Simulation summary

| Compound | System | Theory | WF [eV] |
|---|---|---|---|
| In | (110) film, about 10 Å thick, with Au for the outermost In | DFT-PBE | 4.63 |
| ZrSnSe3S | 2D slab | DFT (LDA) | 6.01 |